{"formula": "YRuIr2B", "sg": "P4/mmm", "xc": "r²SCAN", "ρλ along the worst axis [×10⁻¹⁶ Ω m²]": 17.4}
{"formula": "TlAcW2O8", "sg": "C2/c", "xc": "r²SCAN", "energy separation ΔE to the next valence band [eV]": 0.00}
{"formula": "MoNiP", "sg": "Pnma", "xc": "r²SCAN", "C_abs/V of a small sphere in water (400–700 nm) [μm²/μm³]": 11, "C_abs/V of a small sphere in water (700–1350 nm) [μm²/μm³]": 4.9}
{"formula": "CaSc2Ni3", "sg": "P4/mmm", "xc": "r²SCAN", "DOS at EF [per eV per atom]": 0.63}
{"formula": "TlMnGeCl6", "sg": "P312", "xc": "r2SCAN+U+rVV10", "average Bader charge of Tl [e]": 0.80, "average Bader charge of Mn [e]": 1.46, "average Bader charge of Ge [e]": 1.48, "average Bader charge of Cl [e]": -0.62}
{"formula": "CeRhAs", "sg": "Pnma", "xc": "r²SCAN", "main component Vzz of the EFG tensor at Rh [×10²¹ V/m²]": 15.9, "(Vxx − Vyy)/Vzz at the Rh site": 0.31, "main component Vzz of the EFG tensor at As [×10²¹ V/m²]": -4.09, "(Vxx − Vyy)/Vzz at the As site": 0.06, "As quadrupolar coupling constant CQ (absolute value) [MHz]": 30.8, "highest zero-field quadrupole resonance frequency of the As nuclei [MHz]": 15.4}
{"formula": "Cu5Au4Ga", "sg": "P-1", "xc": "r²SCAN", "average volume of copper atoms by Bader partitioning [Å^3]": 11.5, "average volume of gold atoms by Bader partitioning [Å^3]": 18.4, "average volume of gallium atoms by Bader partitioning [Å^3]": 12.1}
{"formula": "CaTiPt2Al", "sg": "I-4m2", "xc": "r²SCAN", "absorptive part of the interband relative permittivity at 0.5 eV": 68, "absorptive part of the interband relative permittivity at 0.75 eV": 24, "absorptive part of the interband relative permittivity at 1 eV": 19, "absorptive part of the interband relative permittivity at 1.25 eV": 29, "absorptive part of the interband relative permittivity at 1.5 eV": 16, "absorptive part of the interband relative permittivity at 2 eV": 17}
{"formula": "ScZr4N4", "sg": "I4/m", "xc": "r²SCAN", "atomic volume [Å³/atom]": 13}
{"formula": "Ba2Sr6RhAu", "sg": "Fm-3m", "xc": "r²SCAN", "atomic volume [Å³/atom]": 47}
{"formula": "Nb2TeSe8", "sg": "I422", "xc": "r2SCAN+rVV10", "Nb 4d electron count per atom (filled states)": 4.1, "Te 5s electron count per atom (filled states)": 1.9, "occupied Te 5s band center relative to the Fermi level [eV]": -10.87, "Te 5p electron count per atom (filled states)": 4.1, "occupied Te 5p band center relative to the Fermi level [eV]": -2.34, "Se 4p electron count per atom (filled states)": 4.2}
{"formula": "CaSn", "sg": "Cmcm", "xc": "r²SCAN", "optical reflectivity R at 450 nm [%]": 47, "optical reflectivity R at 550 nm [%]": 47, "optical reflectivity R at 633 nm [%]": 45, "optical reflectivity R at 650 nm [%]": 44}
{"formula": "K3USn2Te6", "sg": "C2/m", "xc": "r2SCAN+rVV10", "atomic volume [Å³/atom]": 36}
{"formula": "Mo3Mn3B8", "sg": "Pmm2", "xc": "r²SCAN", "Mo 4d electron count per atom (filled states)": 5.2, "occupied Mo 4d band center relative to the Fermi level [eV]": -4.30, "Mn 3d electron count per atom (filled states)": 5.7, "occupied Mn 3d band center relative to the Fermi level [eV]": -2.88, "B 2p electron count per atom (filled states)": 2.5, "occupied B 2p band center relative to the Fermi level [eV]": -5.97}
{"formula": "NaLaFeWO6", "sg": "P21", "xc": "r2SCAN+U shifted to the HSE06 gap", "long-wavelength index of refraction": 2.20, "ε∞": 4.83, "refractive index at 589 nm": 2.33, "Δn (long-wavelength limit)": 0.108, "589 nm birefringence": 0.194, "direct absorption onset at α = 1 μm⁻¹ [eV]": 2.48}
{"formula": "Pd7SnBi2P2", "sg": "I4/mmm", "xc": "r²SCAN", "Bi 6s electron count per atom (filled states)": 1.8, "occupied Bi 6s band center relative to the Fermi level [eV]": -10.91, "Bi 6p electron count per atom (filled states)": 3.0, "occupied Bi 6p band center relative to the Fermi level [eV]": -3.06, "P 3p electron count per atom (filled states)": 3.5, "occupied P 3p band center relative to the Fermi level [eV]": -4.19}